DFT results

## Si₂Ge≡Si• centre near the HfO2/SiO2/Si0.75Ge0.25(001) interface, Si0.75Ge0.25 pseudomorphically strained to Si, 0.5 Å into the Si0.75Ge0.25 from interface 1, the upper (001) face of Si0.75Ge0.25 against SiO2
r²SCAN results
remark: one site in one model; one charge is only metastable; the same calculation in HSE06 failed its lab check on Si and SiC
E(+1/0) − EV, with EV of Si0.75Ge0.25: -0.27 eV

## InGaZnO4 (space group P2/m), interstitial N (N(i)), Ga and Zn ordered in rows, charge +2, C1 symmetry, local vibrational mode: the highest of 3 found about its light atoms
r²SCAN results
remark: its lab check passed, but had no case like this; further local modes may be missing
harmonic vibrational frequency: 1172 cm-1
harmonic wavenumber after ¹⁴N → ¹⁵N isotopic substitution at the defect N atom: 1146 cm-1
harmonic frequency ω with an O atom 1.34 Å away from the defect's N labeled as ¹⁸O instead of ¹⁶O: 1156 cm-1

## wurtzite GaN with Gd on 8.33% of the cation sites, (0001) film at -1% biaxial strain, one quasi-random Ga44Gd4N48 cell
r²SCAN results
remark: the same calculation in HSE06 missed its lab check; 4f levels left out
computed Eg (counting any defect levels): 2.35 eV

## initially bare Cu(100), after adsorbing 11.8 Br per nm², removal of one surface atom as CuBr(g), 1.01 nm² cell
r2SCAN+rVV10 results
remark: not checked against measurements; a rebuilt layer, which a real surface needn't reach; an upper bound
lowest-energy removal cost among the sites examined, any ligands taken off the surface: 2.64 eV

## layered hexagonal (held flat) GaN with Sc on 41.7% of the cation sites, with the dopants filling adjacent basal planes in turn, stress-free, Ga28Sc20N48 cell
DFT-LDA results
remark: the same calculation in HSE06 missed its lab check
computed Eg (counting any defect levels): 2.09 eV

## 3C-SiC, Mg at the C position (Mg(C))
r²SCAN results
remark: this charge state isn't settled
r_min(Mg–C), charge state q = 0: 2.11 angstrom
displacement of Mg from the lattice site in charge state 0: 1.33 angstrom

## WF6 adsorbed on Ru(0001)-(2×2)-O with 0.25 ML O in hcp hollows, coverage 0.99 per nm², intact
rev-vdW-DF2 results
remark: not checked against measurements; partly dissociated, with a bond stretched by over 18%; a bond of the surface opens
adsorption energy (negative if bound): -0.52 eV

## cyclo[CCCCHCHCH]* → CCHCHCHCC* on the Al-terminated (110) slab of Al3Ti
r2SCAN+rVV10//rev-vdW-DF2 results
remark: the same calculation in rev-vdW-DF2 missed its lab check; the saddle has no imaginary mode on a rigid slab
transition-state energy relative to the adsorbed reactant: 1.25 eV

## freestanding HfO2 membrane with (100) faces and 6 cation layers, derived from the centrosymmetric Pbcn polymorph, indexed on a 4.9 × 5.7 × 5.2 Å cell, with 2 H2O taken up on each face per 30 Å² cell
r2SCAN+rVV10 results
remark: not checked against measurements
distance between cation planes 1 and 2, counting inward from the surface (average of top and bottom faces): 2.460 angstrom
distance between cation planes 2 and 3, counting inward from the surface (average of top and bottom faces): 2.449 angstrom
distance between cation planes 3 and 4, counting inward from the surface (average of top and bottom faces): 2.451 angstrom

## amorphous In-Ga-Zn oxide (In:Ga:Zn = 2:1:1), O atom (bonded to 3 In and 1 Ga; 2.62 Å from the defect) at an O vacancy (charge +2; the missing O was bonded to 4 In; nearest metals In at 2.1 Å, In at 2.2 Å, In at 2.6 Å, In at 2.9 Å and In at 3.5 Å)
r²SCAN results
remark: not checked against measurements; a learned potential made the glass; without the cell's charged background, about 0.2 eV higher per unit of positive charge; with the core hole its sign may differ
initial-state ΔBE(O 1s) vs. the O mean in the defect-free film: 0.17 eV
ΔEB(O 1s, initial state) with respect to the same site in the defect-free cell: 0.09 eV

## SiGe (F-43m) with N on 3.7% of the Si sites (8.7×10²⁰ cm⁻³), ordered alloy, periodic array of neutral dopants, at the undoped r2SCAN lattice, no spin-orbit coupling
LAK on r2SCAN geometries results
remark: not checked against measurements
computed bandgap shift upon doping, measured between the host-like band edges: 0.028 eV

## Pd8In2Se (space group P4/mmm), r2SCAN structure
r2SCAN+SOC + Boltzmann transport with a constant mean free path results
remark: not checked against measurements
Δρ⊥/ρ0 (orbital, averaged over three axes, Bλ = 100 T·nm): 1.8 %
Δρ⊥/ρ0 (orbital, averaged over three axes, Bλ = 1000 T·nm): 44 %
longitudinal orbital magnetoresistance Δρ/ρ at Bℓ = 100 T nm, averaged over three axes: 0.57 %
longitudinal orbital magnetoresistance Δρ/ρ at Bℓ = 1000 T nm, averaged over three axes: 14 %

## amorphous In-Zn-O with In:Zn = 1:5, O atom (bonded to 4 Zn; 3.97 Å from the defect) at an O vacancy (charge 0; the missing O was bonded to 4 Zn; nearest metals Zn at 1.7 Å, Zn at 1.9 Å, Zn at 2.1 Å, Zn at 2.8 Å and Zn at 2.9 Å)
r²SCAN results
remark: not checked against measurements; a learned potential made the glass; it may ionize in a larger cell; with the core hole its sign may differ
initial-state ΔBE(O 1s) vs. the O mean in the defect-free film: -0.32 eV
ΔEB(O 1s, initial state) with respect to the same site in the defect-free cell: 0.03 eV

## bimolecular gas-phase abstraction step SiH3 + WO2Cl2 → SiH3Cl + WO2Cl
r2SCAN-D4//ωB97X-D3(BJ) results
remark: the same calculation in ωB97M-V missed its lab check on activation energies; the saddle lies below the separated products; strong spin-orbit coupling is left out
ΔH‡(298 K) relative to separated reactants on the doublet surface: -8.5 kJ mol⁻¹

## gaseous CF3O⁻, singlet, anion of: trifluoromethoxy radical
ωB97X-D3(BJ) results
per-atom F Hirshfeld charge: -0.22 e
C partial atomic charge (Hirshfeld): 0.14 e
O partial atomic charge (Hirshfeld): -0.48 e

## Σ25(430)[001] symmetric tilt GB in bcc Mo
r²SCAN results
r_void,max (void center to nearest nucleus): 2.03 angstrom

## step AlH(CH3)2I* + Cu* → AlH(CH3)I* + Cu(CH3)* on the Al-terminated (001) facet of the θ phase of CuAl2
harmonic transition-state theory on r2SCAN+rVV10//rev-vdW-DF2 results
remark: the same calculation in rev-vdW-DF2 missed its lab check on barriers; the saddle is only one stage's, and another may be higher; DFT didn't follow the whole path
lg(k_rev/s⁻¹) at 300 °C, site-normalised, unit coverages: 5.5

## reaction Mo((CH3)3CN)2(N(CH3)2)* → Mo((CH3)3CN)2* + N(CH3)2* on Mo/N-terminated β-Mo2N(001)
RPBE//rev-vdW-DF2 results
remark: this method puts whole depositions too far uphill; the program warned about an electronic state
energy of reaction with all species adsorbed separately: -0.28 eV

## net ALD reaction MoBr4(g) + 4 SiH3CH3(g) → MoSi2(s) + 4 CH3(g) + 6 H2(g) + 2 SiBr2(g)
RPBE//rev-vdW-DF2 results
remark: this method missed its lab check, putting depositions too far uphill
reaction energy (electronic): 7.57 eV
reaction free energy at 200 °C with each gas at 1 bar: 2.70 eV
reaction free energy at 300 °C with each gas at 1 bar: 1.84 eV
reaction free energy at 400 °C with each gas at 1 bar: 0.96 eV

## Si–N bond cleavage by aqueous OH⁻ in the silicon nitride cluster model Si(OH)3-NHSiF3, 3 further explicit waters, etchant at 1 mol/L, associative path
PBE0-D3(BJ)/SMD//B3LYP-D4 results
remark: this method missed its lab check
ΔG of the product complex vs. separated reactants (25 °C): -33.6 kJ mol⁻¹

## layered hexagonal GaN alloyed with Zn and Ta (33.3% and 16.7% of the cation sublattice, respectively), flat layers imposed, stress-free, one quasi-random Ga24Zn16Ta8N48 cell
HSE06 on r2SCAN+rVV10 geometries results
remark: this method missed its lab check
computed Eg (counting any defect levels): 2.70 eV

## GaN, complex of the N vacancy and Fe at the Ga position (V(N)–Fe(Ga)), charge +1, spin 5/2, about Cs symmetry, nucleus: Ga with 4 N at 1.94 to 1.97 Å, 3.18 Å from the atom with the most spin, mean of 2 alike
DD-PBE0 on HSE06 geometries results
remark: the isotropic part lacks core polarization
⁶⁹Ga isotropic hyperfine coupling: 8.67 MHz
anisotropic part (A∥ − a_iso)/2 of the ⁶⁹Ga hyperfine interaction: 1.18 MHz

## H2S on an unpassivated Si0.5Ge0.5(100) film surface, buckled dimers, primitive (2×2) reconstruction, coverage 0.82 per nm², reacted: split into SH (on Si) and H (on Ge), 1 S-H bond opened
r2SCAN+rVV10 results
remark: this method missed its lab check; one random arrangement of the alloy; other products may be lower
adsorption energy with surface reaction, referenced to the gas-phase molecule (exothermic negative): -2.18 eV

## HfZrO4 (space group Pc), Ge on Hf's site, polar orthorhombic phase, Hf and Zr in alternate (001) planes, charge -1, spin 1/2, about C1 symmetry, nucleus: Zr with 7 O at 2.06 to 2.29 Å, 3.45 Å from the atom with the most spin
PBEsol on HSE06 geometries results
remark: this charge is never the stable one
spin density integrated over the atom's Voronoi cell: 0.005 electrons

## amorphous In-Zn-O with In:Zn = 1:3, O atom (neighbours Zn at 1.95 Å (which has 4 O), Zn at 2.01 Å (4 O), Zn at 2.01 Å (3 O), In at 2.08 Å (5 O); 2.77 Å from the defect) at an O vacancy (charge 0; the missing O was bonded to 1 In and 3 Zn; nearest metals Zn at 1.6 Å, Zn at 1.8 Å, In at 1.9 Å, Zn at 3.1 Å and Zn at 3.2 Å), 1 eV broadening, energy scale calibrated to ZnO's measured peak
LAK with a full core hole on r2SCAN geometries results
remark: such values missed their lab check; a learned potential made the glass; it may ionize in a larger cell
oxygen K-edge XAS onset (0.25 Mb cross-section threshold): 531.61 eV
centroid energy of the O K-edge absorption spectrum between 528 and 548 eV: 538.88 eV
O K-edge NEXAFS peak position (1st of 4): 533.6 eV
O K-edge absorption peak energy (2nd of 4 peaks): 538.6 eV
O K-edge XAS peak energy E_peak (3rd of 4): 543.5 eV
energy of the 4th of 4 peaks in the oxygen K-edge X-ray absorption spectrum: 547.2 eV

## the gas-phase dissociative ionization e⁻ + Al(OEt)2 → Al(OEt) + OEt⁺ (rearranged) + 2 e⁻
r2SCAN-D4//ωB97X-D3(BJ) results
remark: not checked against measurements
thermodynamic threshold (T = 0 K): 9.21 eV

## rhombohedral GeTe, interstitial As (As(i))
DD-RSH-CAM results
remark: a lower state may be missing; spin-orbit coupling matters here, and is left out; may be too deep; this method missed its lab check
(0/-) defect level above the top of the valence band: 0.19 eV
(0/-) defect level below the bottom of the conduction band: 0.36 eV

## gas-phase reaction Si(OCH3)3(CH2CH2CH3) + cyclo[NHSiH2NHSiH2] → Si(OCH3)2(CH2CH2CH3)(cyclo[NSiH2NHSiH2]) + CH3OH, second reactant: a molecular model of a silazane ring of two Si; surface modeled: silicon nitride
r2SCAN-D4//ωB97X-D3(BJ) results
remark: not checked against measurements; a structure keeps a stray imaginary mode
reaction enthalpy ΔHr (298 K): 16.4 kJ mol⁻¹

## an isolated pair of neutral H and Re atoms, lowest electronic state found, relative to the separate atoms
scalar-relativistic LDA results
remark: not checked against measurements
interaction potential at an internuclear distance of 0.07 Å: 8175.1 eV
interaction potential at an internuclear distance of 0.1 Å: 4657.2 eV
interaction potential at an internuclear distance of 0.125 Å: 3190.0 eV
interaction potential at an internuclear distance of 0.15 Å: 2286.0 eV
interaction potential at an internuclear distance of 0.2 Å: 1272.0 eV
interaction potential at an internuclear distance of 0.25 Å: 771.9 eV

## flat, uncovered (100) face of RuAl in the CsCl structure, ending in a layer of Al atoms, primitive surface cell
PBEsol + Boltzmann transport results
remark: the same calculation in r2SCAN missed its lab check on pure metals
complement of the specularity parameter, 1 - p (0 for specular scattering): 0.014
(ρ − ρ_bulk)·d per surface of a thick film: 0.12 μΩ cm nm
pre-relaxation diffuseness 1 - p of electron scattering (0 if perfectly specular): 0.053
Δρ·d per surface, thick-film limit, p = 0: 8.45 μΩ cm nm

## O/C49-TiSi2(021) (atomic adlayer, Si-terminated substrate, a < c < b), 1.36 nm² cell
rev-vdW-DF2 results
work function at a coverage of 0.7 per nm²: 4.98 eV
Bader net charge per adsorbed species (mean) at 0.7/nm²: -1.43 e
work function at a coverage of 2.2 per nm²: 5.13 eV
Bader net charge per adsorbed species (mean) at 2.2/nm²: -1.38 e
work function at a coverage of 3.7 per nm²: 5.28 eV
Bader net charge per adsorbed species (mean) at 3.7/nm²: -1.36 e

## Mo5Si3 (space group I4/mcm), Si vacancy (V(Si)), the 8h Si site
LAK + defect scattering theory results
remark: not checked against measurements
isotropic average of the dilute-limit defect resistivity per at.%: 25.4 μΩ cm per at.%